Simulation summary

compound, space group, case, functional, result
Cu2CdSiTe4, Ama2, -, DFT (PBEsol), median photon energy of the optical transitions 2.834 eV; ΔE vs. I-42m order 26.89 meV/atom
TaW3Se7Te, P3m1, -, DFT-LDA, calculated bandgap 0.00 eV
SiCl4, I-43m, P = 1.5 GPa, TASK, calculated direct band gap 7.776 eV
C2H9N4Te4P, Cc, -, HSE06+D3(BJ), calculated bandgap 1.67 eV
Ge5Si8C, R3m, -1% biaxial strain parallel to (0001), DFT (r2SCAN), density of states within about 0.4 eV of the Fermi energy 0.056 states/eV per atom; strain energy 2.744 meV/atom; direction-averaged in-plane stress σ_ip (positive for tension) -2.235 GPa
Ti4MoCN2, P-6m2, -, GFN1-xTB (tight binding), polycrystalline shear modulus in the Voigt-Reuss-Hill approximation 81.73 GPa; isotropic Young's modulus in the Voigt–Reuss–Hill (VRH) scheme 213.9 GPa; stiffness matrix element C11 287.8 GPa; stiffness matrix element C12 131.7 GPa; stiffness matrix element C13 120.3 GPa; stiffness matrix element C33 360.0 GPa
YC, F-43m, -, SevenNet-l3i5 (machine-learned potential), heat of formation 0.43 eV per atom
AsSeCl, P21/m, -, vdW-DF2, CBM effective mass 0.32 m₀